Computed values

With transition-state theory on ωB97M-V//r2SCAN+rVV10, we obtain for the reaction C6H9* + H2O → BuCCH + OH* at a full inhibitor layer of 1-hexyne (bound by BuCCH + OH* → C6H9* + H2O; 5.0 per nm²) on amorphous HfO<sub>2</sub> with 6.7 OH per 100 Å² of surface (1.19 nm² surface unit cell, gas-phase pressure of 10 Pa) (remark: r2SCAN+rVV10 missed its lab check on layers' densities and losses; one patch of a glass that a learned potential made; other bonds change too; the reference surface relaxed to a lower form) an Arrhenius activation energy of the reaction from the adsorbed state at 250 °C of 0.88 eV, a base-10 logarithm of the unimolecular rate constant from the adsorbed state in s⁻¹ at 250 °C of 4.7, a log k<sub>b</sub> (base 10, backward reaction, s⁻¹) at 250 °C of 3.2 and a log10 of the reactive sticking coefficient at 250 °C of -4.1.